Calculated properties

Task: estimate the r2SCAN on HSE06 geometries result for Ge on Zr's site next to Ge on Zr's site in monoclinic ZrO2 (P21/c) (charge -1, spin 1/2, about C1 symmetry, nucleus: Ge with 3 O at 1.83 to 1.87 Å, part of the defect and with the most spin) (remark: this charge is never the stable one).
Answer: ⁷³Ge NQCC (eQV_zz/h) 33.3 MHz and atomic spin population (Voronoi partitioning) 0.471 electrons

Q: What does a mean-field microkinetic model on rev-vdW-DF2 (worse than guessing on published processes) give for thermal ALD of TiSi2 on Si/Ti-terminated C54-TiSi2(131) (axes a < b < c) from Ti(N(CH3)2)2Cl2, then Si2Cl6, then H2 (doses: 10 Pa for 2 s then 100 Pa for 10 s then 100 Pa for 10 s, with 5 s purges) (remark: this model missed its lab check; growth from the precursor alone may be false; the model has no sink for the precursor's carbon, so any that stays limits growth; saturation is unsure, as dense layers rebuild the surface; no growth of TiSi2, with solid TiN favoured; that may be false, as this functional puts deposition too far uphill)?
A: The net number of Si atoms deposited per unit area per cycle at 100 °C is 0.00 atoms/nm², the net number of Ti atoms deposited per unit area per cycle at 100 °C is 0.00 atoms/nm², the net number of Si atoms deposited per unit area per cycle at 200 °C is 0.00 atoms/nm² and the net number of Ti atoms deposited per unit area per cycle at 200 °C is 0.00 atoms/nm².

Q: What does dielectric-dependent r2SCAN hybrid on r2SCAN geometries give for Ga on In's site at the P core of the 90° Shockley partial in InP (F-43m) (Burgers vector 1/6⟨112⟩, line along ⟨110⟩, glide plane (111), core structure: glide set, with the double-period reconstruction, one defect per 16.7 Å of line) (remark: the same calculation in r2SCAN missed its lab check in Si)?
A: The defect–dislocation interaction energy at defect charge q = 0, with attraction counted as positive is 0.19 eV.

Task: estimate the PBEsol on r2SCAN geometries result for lithium impurity atoms dissolved in trimolybdenum silicide (Mo<sub>3</sub>Si) (Pm-3n) (Δμ<sub>i</sub> ≤ 0 and vacancy E<sub>f</sub> ≥ 0 as the only bounds on the rich limits, no limits from other compounds) (remark: not checked against measurements).
Answer: equilibrium E<sub>a</sub> for interstitial diffusion from the ground-state site, Mo-rich 4.88 eV and equilibrium E<sub>a</sub> for interstitial diffusion from the ground-state site, Si-rich 4.88 eV

Q: What does a mean-field microkinetic model on optB88-vdW//rev-vdW-DF2 (worse than guessing on published processes) give for thermal atomic layer deposition of MoSi<sub>2</sub> on the Si-terminated (112) surface of tetragonal MoSi<sub>2</sub> using alternating Mo(N(CH<sub>3</sub>)<sub>2</sub>)4 and SiH<sub>4</sub> pulses, Mo(N(CH<sub>3</sub>)<sub>2</sub>)4 first (doses: 10 Pa for 2 s then 100 Pa for 10 s, with 5 s purges) (remark: this model missed its lab check; growth from the precursor alone may be false; the model has no sink for the precursor's carbon, so any that stays limits growth; unlimited, CVD-like growth from an endless supply of gas, off the film's composition, with solid Si3N4 favoured)?
A: The net number of Mo atoms deposited per unit area per cycle at 200 °C is 1.8 atoms/nm², the net number of Si atoms deposited per unit area per cycle at 200 °C is 1.1 atoms/nm² and the net number of Mo atoms deposited per unit area per cycle at 300 °C is 100 atoms/nm².

Task: estimate the RPBE//rev-vdW-DF2 result for rhodium (100) substrate carrying an adsorbed layer of atomic hydrogen (slab area 1.16 × 10⁻¹⁴ cm² per cell).
Answer: mean reaction energy per adsorbate for forming the adlayer from H<sub>2</sub>(g), at 16.3 nm⁻² -0.30 eV, mean reaction energy per adsorbate for forming the adlayer from H<sub>2</sub>(g), at 21.5 nm⁻² -0.26 eV and mean reaction energy per adsorbate for forming the adlayer from H<sub>2</sub>(g), at 23.2 nm⁻² -0.25 eV

Q: What does HSE06 give for an O atom (bonded to 3 In at 2.06 to 2.33 Å; 2.1 Å from the defect's centre; 2.5 Å into the amorphous InGaZn4O7 from the interface) at an O vacancy (charge +2; 1.4 Å into the amorphous InGaZn4O7 from the interface) in a stack of amorphous InGaZn<sub>4</sub>O<sub>7</sub> capped with amorphous Al<sub>2</sub>O<sub>3</sub> (remark: one small model of the interface)?
A: The IAO partial charge on O in the ground state is -0.86 e.

Task: estimate the r2SCAN result for interstitial H near the interface of Al2O3 on cation-terminated In0.5Ga0.5As(001) (0.1 Å into the amorphous Al2O3 from interface 1, the upper cation-terminated (001) face of In0.5Ga0.5As against Al2O3, bonded to 1 O at charge +1, bonded to 1 O at charge -1) (remark: one site in one model; one charge is only metastable; the H stays a proton, with its electrons on the stack's own atoms; the same calculation in HSE06 missed its lab check).
Answer: Fermi level position above the In<sub>0.5</sub>Ga<sub>0.5</sub>As VBM where the stable charge state changes between 0 and -1 0.66 eV

Q: What does r2SCAN with HSE06 band edges give for a Ge substitutional on As (GeAs) in ordered AlSb<sub>0.125</sub>As<sub>0.875</sub> (F-43m) (ordered alloy, 24g site with 4-fold Al coordination, mean distance 2.47 Å, atoms exchanged with the pure elemental phases) (remark: not checked against measurements)?
A: The defect formation enthalpy with the Fermi energy at midgap is 1.76 eV and the equilibrium charge state for a mid-gap Fermi level is -1 e.

Task: estimate the HSE06 result for a B substitutional on Ga complexed with a Mn substitutional on Ga (BGa–MnGa) in wurtzite gallium nitride (P6<sub>3</sub>mc) (charge -1, spin 5/2, about C1 symmetry, nucleus: Ga with 4 N at 1.90 to 1.97 Å, 3.2 Å from the atom with the most spin).
Answer: nuclear quadrupole coupling constant (NQCC) of gallium-69 -12.7 MHz, quadrupolar asymmetry parameter η<sub>Q</sub> 0.28, atomic spin population (Voronoi partitioning) 0.010 electrons, s contribution to the site's PAW-sphere spin magnetisation 0.002 electrons, p contribution to the site's PAW-sphere spin magnetisation 0.003 electrons and d-projected spin magnetization within the atom's PAW sphere 0.003 electrons

Q: What does PBEsol on HSE06 geometries give for Ni on Si's site in 3C-SiC (F-43m) (3C polytype, charge +1, spin 1/2, about C3v symmetry, nucleus: Ni with 4 C at 1.92 to 1.93 Å, part of the defect and with the most spin) (remark: transition-metal guests' couplings missed their lab check; much of the isotropic part may be the PAW potential's error; the orbital term is left out, and may be large)?
A: The A<sub>iso</sub>(⁶¹Ni) is 15.7 MHz.

Q: What does harmonic transition-state theory on optB88-vdW//rev-vdW-DF2 give for H atom transfer from adsorbed Ti(CH<sub>3</sub>)Cl<sub>3</sub> to the Al-terminated Al<sub>3</sub>Ti(110) surface, leaving Ti(CH<sub>2</sub>)Cl<sub>3</sub>* (remark: the same calculation in rev-vdW-DF2 missed its lab check on barriers)?
A: The 200 °C forward rate constant, log10(k/s⁻¹) is 0.6, the 300 °C forward rate constant, log10(k/s⁻¹) is 2.8, the 400 °C forward rate constant, log10(k/s⁻¹) is 4.3, the log10 k<sub>b</sub> (s⁻¹ per site, unit coverages) at 300 °C is 5.7 and the log10 of the reaction probability per gas-surface collision at 300 °C is 0.0.

Q: What does r2SCAN+rVV10 give for polar orthorhombic (Pca21) Hf0.5Zr0.5O2 with Ce on 12.5% of the cation sites ((111) film at -2% biaxial strain, one quasi-random Hf14Zr14Ce4O64 cell, uniform polarization reversal with oxygen crossing the cation planes, through Pbcm)?
A: The V/N<sub>cation</sub> at the transition state is 33.19 Å³ and the calculated band-gap energy (at the transition state) is 2.34 eV.

Q: What does ωB97M-V//ωB97X-D3(BJ) give for the gas-phase ion-pair formation e⁻ + La(NCO)3 → La(NCO)2⁺ + NCO⁻ + e⁻ (remark: not checked against measurements)?
A: The thermochemical threshold at 0 K is 7.45 eV.

Q: What does PBEsol ΔSCF on r2SCAN geometries give for Ge on Al's site next to S on N's site in wurtzite AlN (P63mc) (charge -2, atom: Al with 3 N at 1.85 to 1.88 Å and 1 S at 2.22 Å, 2.2 Å from the defect) (remark: such values missed their lab check, which had only other elements)?
A: The change in aluminum 2p binding energy from its perfect-crystal value is -0.58 eV.

Q: What does HSE06 on r2SCAN geometries give for a Zn atom (bonded to 4 O; 3.56 Å from the defect) at interstitial H (charge -1; as H on metal; nearest metals Ga at 1.7 Å, Zn at 1.7 Å, Zn at 2.7 Å, Ga at 3.3 Å and Ga at 3.3 Å) in amorphous InGaZnO4 (remark: such values missed their lab check; a learned potential made the glass; usually not the lowest form at this charge; includes a lasting rearrangement of the glass)?
A: The ⁶⁷Zn quadrupolar coupling constant C_Q is -24.9 MHz.